First-principles data

MoSi2-type Ti2Pd (I4/mmm)
functional: r²SCAN
lowest optical-branch frequency at the BZ center (negative for an imaginary mode): 152.4 cm⁻¹
phonon-limited in-plane resistivity ρab at room temperature: 13.81 μΩ·cm
ρph(300 K) along c: 19.98 μΩ·cm
λep: 0.296
average distance an electron travels between collisions at room temperature: 7.847 nm

YNi2B2C (I4/mmm), -1% biaxial strain in the (001) plane
functional: r²SCAN
volume: 10.6 A^3/atom